Calculated properties

At the r2SCAN level, Cu_Rh at the (111) intrinsic stacking fault in Rh (Fm3̄m, No. 225) (remark: this method missed its lab check) shows a change in fault energy per 1% of sites, estimated for a dilute random solid solution of -8.1 mJ/m². At the r2SCAN level, Sc_Ti at the (0001) I2 stacking fault in Ti (P6₃/mmc, No. 194) (remark: this method missed its lab check) shows a change in fault energy per 1% of sites, estimated for a dilute random solid solution of 4.7 mJ/m². At the r2SCAN level, Ir on Cu's site at the coherent twin boundary on (111) in Cu (Fm-3m) (remark: this method missed its lab check) shows a change in fault energy per 1% of sites, estimated for a dilute random solid solution of 0.4 mJ/m². At the r2SCAN level, Mn_Ru at the (111) CTB in Ru (Fm3̄m, No. 225) (remark: this method missed its lab check) shows a change in fault energy per 1% of sites, estimated for a dilute random solid solution of -0.4 mJ/m².